CoScZr$_{2}$ (Pnma), (100) surface plane, slab thickness = 15.4 Å
functional: DFT (r2SCAN)
D(E) averaged from about 0.2 eV below to about 0.2 eV above E$_{F}$: 1.162 states/eV per atom

Nb3N2 (R-3c), (10-11) surface, 8.7 Å film
functional: DFT (LDA)
D(E) averaged from about 0.2 eV below to about 0.2 eV above E$_{F}$: 0.509 states/eV per atom

CoPd4Ni3 (P3m1), (11-20) surface, 6.6 Å film
functional: DFT-PBEsol
D(E) averaged from about 0.2 eV below to about 0.2 eV above E$_{F}$: 1.548 states/eV per atom
spin polarization ratio near the Fermi energy: -51.20 %
largest local magnetic moment (spin contribution): 2.016 μ_B

Si$_{2}$TiW (Pmn2$_{1}$), (100) surface plane, slab thickness = 4.0 Å
functional: DFT (r2SCAN)
D(E) averaged from about 0.2 eV below to about 0.2 eV above E$_{F}$: 0.809 states/eV per atom

BMg$_{2}$ (P$\bar{3}$m1), (11$\bar{2}$0) surface plane, slab thickness = 7.8 Å
functional: DFT-PBEsol
remark: doubtful
D(E) averaged from about 0.2 eV below to about 0.2 eV above E$_{F}$: 0.361 states/eV per atom

SrRu2SiP (I4mm), (100) surface, 8.2 Å film
functional: DFT (r2SCAN)
D(E) averaged from about 0.2 eV below to about 0.2 eV above E$_{F}$: 0.527 states/eV per atom

Mg3Au2Ag2 (R-3m), (11-20) surface, 9.2 Å film
functional: DFT (r2SCAN)
remark: doubtful
D(E) averaged from about 0.2 eV below to about 0.2 eV above E$_{F}$: 0.288 states/eV per atom

V4W5 (I4/mmm)
functional: hybrid DFT (HSE06)
D(E) averaged from about 0.2 eV below to about 0.2 eV above E$_{F}$: 0.641 states/eV per atom

NiCd3 (Pm-3m), (111) surface, 9.5 Å film
functional: DFT-PBEsol
remark: doubtful
D(E) averaged from about 0.2 eV below to about 0.2 eV above E$_{F}$: 0.591 states/eV per atom

Co2PtAl3 (P4/mmm)
functional: mBEEF
D(E) averaged from about 0.2 eV below to about 0.2 eV above E$_{F}$: 0.269 states/eV per atom

BaBi$_{3}$ (Pm$\bar{3}$m), (311) surface plane, slab thickness = 7.6 Å
functional: DFT-PBEsol
remark: doubtful
D(E) averaged from about 0.2 eV below to about 0.2 eV above E$_{F}$: 0.558 states/eV per atom

NbNiSn (F-43m), (110) surface, 12.6 Å film
functional: mBEEF
D(E) averaged from about 0.2 eV below to about 0.2 eV above E$_{F}$: 0.623 states/eV per atom

vanadium(IV) selenide (P6$_{3}$/mmc), nanosheet, 2-layer-thick film
functional: DFT (r2SCAN)
D(E) averaged from about 0.2 eV below to about 0.2 eV above E$_{F}$: 0.345 states/eV per atom
spin polarization ratio near the Fermi energy: 62.76 %
largest local magnetic moment (spin contribution): 1.271 μ_B

HfZrAsP (P-6m2), (11-20) surface, 7.4 Å film
functional: DFT-PBEsol
D(E) averaged from about 0.2 eV below to about 0.2 eV above E$_{F}$: 0.621 states/eV per atom

Al$_{2}$GeLa$_{8}$ (C2/m), (001) surface plane, slab thickness = 20.1 Å
functional: DFT (r2SCAN)
D(E) averaged from about 0.2 eV below to about 0.2 eV above E$_{F}$: 0.910 states/eV per atom

Ge$_{6}$Mo$_{2}$W (Fmmm), (010) surface plane, slab thickness = 8.2 Å
functional: r²SCAN+rVV10
D(E) averaged from about 0.2 eV below to about 0.2 eV above E$_{F}$: 0.562 states/eV per atom

GeLaRh (I4$_{1}$md), (100) surface plane, slab thickness = 8.7 Å
functional: DFT-PBEsol
D(E) averaged from about 0.2 eV below to about 0.2 eV above E$_{F}$: 0.704 states/eV per atom

TiAgCuAl (P4mm)
functional: TM
D(E) averaged from about 0.2 eV below to about 0.2 eV above E$_{F}$: 0.681 states/eV per atom
avg. Fermi velocity v$_{F}$: 3.623 10⁵ m/s

CuTe$_{2}$Ti$_{6}$ (P$\bar{6}$2m), (10$\bar{1}$0) surface plane, slab thickness = 18.3 Å
functional: HISS
D(E) averaged from about 0.2 eV below to about 0.2 eV above E$_{F}$: 0.447 states/eV per atom

NbV$_{5}$ (P$\bar{3}$m1), (10$\bar{1}$0) surface plane, slab thickness = 11.1 Å
functional: DFT (r2SCAN)
D(E) averaged from about 0.2 eV below to about 0.2 eV above E$_{F}$: 1.523 states/eV per atom

ScCoBN (P4/nmm), (100) surface, 9.9 Å film
functional: DFT-PBEsol
D(E) averaged from about 0.2 eV below to about 0.2 eV above E$_{F}$: 0.459 states/eV per atom

CaInMg (P4/nmm), (100) surface plane, slab thickness = 8.9 Å
functional: rev-vdW-DF2
D(E) averaged from about 0.2 eV below to about 0.2 eV above E$_{F}$: 0.567 states/eV per atom

Rh2B, (001) film, about 8 Å thick, with Au for the outermost Rh
functional: hybrid DFT (HSE06)
D(E) averaged from about 0.2 eV below to about 0.2 eV above E$_{F}$: 0.336 states/eV per atom

NaCl-type plutonium antimonide, (001) surface plane, slab thickness = 12.3 Å
functional: HSE12
D(E) averaged from about 0.2 eV below to about 0.2 eV above E$_{F}$: 0.103 states/eV per atom
spin polarization ratio near the Fermi energy: 78.15 %
largest local magnetic moment (spin contribution): 4.873 μ_B